Calculated properties

Tetrakis(dimethylamido)hafnium adsorbed on a full inhibitor layer of 1,3-dimethylimidazol-2-ylidene (bound by IMe + H* → C5H9N2*; 0.7 per nm²) on amorphous SiO2 with 4.1 OH per nm² (1.45 nm² cell) was studied in ωB97M-V//r²SCAN+rVV10 (remark: not checked against measurements; includes a rearrangement of the surface; one patch of a glass that a learned potential made; the slab has a lower form), where its non-dissociative adsorption energy (negative if bound) equals -1.47 eV.
the breaking of the Si-N bond by HF2⁻(aq) in SiN_x modeled as the cluster SiF3-NHSi(OH)3 (with 3 extra explicit water molecules and 1 M etchant, via an associative route) was studied in PBE0-D3(BJ)/SMD//B3LYP-D4 (remark: this method missed its lab check), where its Gibbs free energy of the reactant complex relative to the separated reactants at 25 °C equals 6.0 kJ mol⁻¹, its Gibbs free energy at 25 °C of adduct intermediate Int1 referenced to the infinitely separated reactants equals -21.3 kJ mol⁻¹, its TS2 free energy referenced to the free reactants (H-transfer step, T = 25 °C) equals -2.3 kJ mol⁻¹, its second-intermediate free energy referenced to the free reactants (adduct, 25 °C) equals -21.2 kJ mol⁻¹, its ΔG(TS3, Si–O formation) vs. separated reactants at 25 °C equals -10.2 kJ mol⁻¹ and its G_rel of the 3rd intermediate (adduct, T = 25 °C, zero at isolated reactants) equals -53.8 kJ mol⁻¹.
Within binary-encounter-Bethe (BEB) theory on Hartree-Fock orbitals with an ωB97M-V threshold, gaseous Ta(vinyl)F4 (name: tetrafluoro(vinyl)tantalum) (remark: not checked against measurements; Hartree-Fock's electronic state may differ from DFT's) is found to have a maximum total ionisation cross section by electron impact of 11.1 Å² and an incident electron energy at maximum ionization cross section of 104 eV.
gaseous IrCp(CO)(PH3) (name: carbonyl(cyclopentadienyl)(phosphine)iridium) was studied in r²SCAN-D4//ωB97X-D3(BJ) (remark: not checked against measurements), where its vertical ionisation energy (VIE) equals 6.88 eV and its IP_ad equals 6.69 eV.
Within optB88-vdW, SiMeCl3 adsorbed on bare C54-TiSi2(001) (coverage 0.64 per nm², reacted: split into SiCH3Cl2 (on Si and Ti) and Cl (on Ti), 1 Si-Cl bond opened) (remark: not checked against measurements; the thin slab distorts; the surface is metastable, as it has a lower form; other products may be lower) is found to have a reactive adsorption energy from the gas (negative if exothermic) of -2.65 eV.
Within transition-state theory on rev-vdW-DF2//r²SCAN+rVV10, the reaction [C6H5N]H* + MoCp2H2 → [C6H5N]MoH(C5H5)2* + H2 (MoCp2H2 = bis(cyclopentadienyl)dihydridomolybdenum) at a full inhibitor layer of aniline (bound by aniline → C6H6N* + ½ H2; 4.5 per nm²), less one molecule per cell, on clean (100)-oriented TiN surface (supercell area 1.78 nm², p_gas = 10 Pa) (remark: not checked against measurements; a higher saddle may lie on the way; a spectator ligand has slipped on or left its metal; an unconfirmed saddle; other bonds change too; with estimated vibrations) is found to have a common logarithm of the net per-site reaction rate in s⁻¹ at 150 °C, competition from other reactions ignored of -39.1, a common logarithm of the net per-site reaction rate in s⁻¹ at 250 °C, competition from other reactions ignored of -31.8 and a common logarithm of the net per-site reaction rate in s⁻¹ at 350 °C, competition from other reactions ignored of -26.8.
Within harmonic transition-state theory on RPBE//rev-vdW-DF2, the reaction Ru(acac)2(CO)2* + O* → Ru(CH3C(O)CHC(CH2)O)(acac)(CO)2* + OH* on Ru(0001) (acac: acetylacetonate) is found to have a 200 °C forward rate constant per site at unit coverages, log10(k/s⁻¹) of 3.2, a 300 °C forward rate constant per site at unit coverages, log10(k/s⁻¹) of 4.9, a 400 °C forward rate constant per site at unit coverages, log10(k/s⁻¹) of 6.1 and a log₁₀(k_−1/s⁻¹), reverse step, per site with θ = 1 for each reacting adsorbate, T = 300 °C of 3.4.
Within HSE06 ΔSCF, an Al atom (bonded to 3 N at 1.86 Å; 2.0 Å from the defect's centre; 6.0 Å into the Al0.25Ga0.75N from the interface at the Ga face (0001) of Al0.25Ga0.75N) at an N vacancy (charge +1; 6.1 Å into the Al0.25Ga0.75N from the interface at the N face (000-1) of Al0.25Ga0.75N) in a stack of Al2O3 on (0001) Al0.25Ga0.75N (remark: atoms' shifts narrowly missed their lab check; one small model of the interface; the glass has partly ordered; the frozen core made Al's shifts 12% off in test molecules) is found to have a ΔBE(Al 2p) vs. the interior average of defect-free Al0.25Ga0.75N of 0.83 eV.
Within RPBE//rev-vdW-DF2, the surface reaction ZnCl2_ads → ZnCl_ads + Cl_ads on Rh(111) with 11.9 × 10¹⁴ cm⁻² of preadsorbed Zn (supercell area of 1.01 nm²) (remark: the surface itself rearranges; the clean surface's value is doubtful) is found to have a TS energy shift, covered minus clean surface, gas-referenced of -1.25 eV.
Within GGA-PBEsol, the band of the bend of OH bonded to two Al and Hf (the higher in wavenumber of 2 such; 2 modes per cell) at the reacting site after the step O-H* + HfCl4 → O-HfCl3* + HCl on hydroxylated (0001) surface of α-Al2O3 at a bridging OH coverage of 15.3 nm⁻² (1.4 nm² surface cell) (remark: such values missed their lab check in r2SCAN+rVV10; the product may have lower forms) is found to have a harmonic freq. (intensity-weighted avg.) of 1090 cm^-1.
Within ωB97X-D3(BJ), gaseous ZrCpF (name: (cyclopentadienyl)fluorozirconium) is found to have a zero-point energy EZP of 2.326 eV.
A surface O atom (bonded to La, and to Mo of the adsorbate; 1.8 Å above the adsorbate-free surface's top heavy atom) beside the adsorbed product of the step MoO2Cl2 → MoO2Cl* + Cl* on unfunctionalized (0001) face of hexagonal La2O3 (θ = 0.83 nm⁻²) was studied in HSE06 ΔSCF on r²SCAN+rVV10 geometries (remark: its lab check passed, but had no case like this; the product may have lower forms; a little less sure, as it converged slowly), where its binding energy Eb of the oxygen 1s level with respect to the vacuum level of the surface without adsorbates (calibrated to one measured line) equals 534.37 eV.
Within PBE0-D3(BJ)//ωB97X-D3(BJ), gaseous AlEtCl (name: chloro(ethyl)aluminium) (remark: not checked against measurements) is found to have a vertical ionisation energy (VIE) of 7.68 eV, a VEA of 1.01 eV, an adiabatic electron affinity EA_ad of 1.43 eV and a VDE (anion) of 1.75 eV.
Within B2GP-PLYP-D3(BJ)//ωB97X-D3(BJ), the GeI + I⁻ channel of DEA to gaseous GeI2 (remark: not checked against measurements) is found to have a 0 K thermochemical threshold energy of -0.20 eV.
substitutional Mo at the Co site 0.9 Å below the Co/Si-terminated CoSi(100) surface was studied in r²SCAN+rVV10 on rescaled rev-vdW-DF2 geometries (remark: the same calculation in rev-vdW-DF2 missed its lab check on pure metals; the slab may have a lower magnetic state; the clean slab may be magnetic), where its substitution energy of Mo for Co relative to solid Mo and ferromagnetic bulk Co equals 0.92 eV.
TiHBr3(a) + H(a) → TiBr3(a) + H2(a) on Al3Ti(110) (Al-terminated) was studied in optB88-vdW//rev-vdW-DF2 (remark: the same calculation in rev-vdW-DF2 missed its lab check; the saddle is only one stage's, and another may be higher; DFT didn't follow the whole path), where its activation energy relative to the separately adsorbed reactants equals 0.91 eV.